{"formula": "bare Ta(110)", "case": "ordered monolayer of the carboxylic acid C3H6O2 (R-COOH → RCOO* + ½ H2, R = ethyl), 3.72 molecules per nm², 2 per cell", "xc": "optB88-vdW on rev-vdW-DF2 geometries", "remark": "not checked against measurements; a carboxylate has bent over, and binds through its carbon too", "SAM formation energy per molecule vs the unfunctionalized surface and gas-phase precursor (negative if exothermic) [eV]": -3.65}